Calculated properties

cubic Al1 Ir1 Mn2 (1 1 0) surface (space group F-43m), thickness t = 8.3 Å by DFT-HSE06 (remark: doubtful: it includes the strain energy of another functional's geometry) => surface energy 1.70 J/m2
orthorhombic Cr1 Rh2 (0 1 0) surface (space group Cmcm), thickness t = 13.7 Å by DFT-HSE06 (remark: doubtful: it includes the strain energy of another functional's geometry) => surface energy 3.07 J/m2
monoclinic Bi2 Ca1 In3 (0 0 1) surface (space group C2/c), thickness t = 8.9 Å by DFT-HSE06 (remark: doubtful: the cells may differ in a second way, such as a distortion that only some of them made, so their differences needn't come from the stated change) => work function 3.89 eV
tetragonal Bi1 Pt5 Si1 (space group P4/mmm), neutral V_Pt (11-fold site), calculated in a cell of 28 atoms by DFT-HSE06 => density of states within about 0.4 eV of the Fermi level 0.338 states/eV per atom
cubic Ba1 Mg3 (space group Fm-3m) by DFT-HSE06 => density of states within about 0.2 eV of the Fermi level 0.712 states/eV per atom
tetragonal Ru1 Zr4 (space group I4/m) by DFT-PBEsol => bulk modulus 120 GPa
monoclinic Nb1 O5 Ta1 (space group Cm) by DFT-HSE06 => density 4.707 g/cm³, mean distance to the nearest neighbour 1.855 Å, lattice constant a 8.533 Å, lattice constant b 6.673 Å, lattice constant c 5.800 Å, β of the conventional cell 130.9 °
CdZn2O3 (space group I-4m2), (100) surface, 5.0 Å film by DFT-r2SCAN => calculated band gap 1.14 eV
tetragonal Ta1 W7 (space group P4/mmm), Pb_Ta, substituted fraction x = 1/4 by PET-OMAD-S (machine-learned potential) => substitution energy 3.86 eV
CsC2N2I3 (space group Pmmn), Si substituting for N, 1 in 8 by DD-RSH-CAM (remark: doubtful) => calculated widest gap near the Fermi level 2.531 eV
TaNb2Mo2Si10 (space group Fmmm) by DFT-PBEsol => elastic Debye temperature 664.6 K
trirutile-type MgBi2O6 (0 0 1) surface, thickness t = 4.9 Å by DFT (LDA) (remark: doubtful: it includes the strain energy of another functional's geometry) => surface energy 2.09 J/m2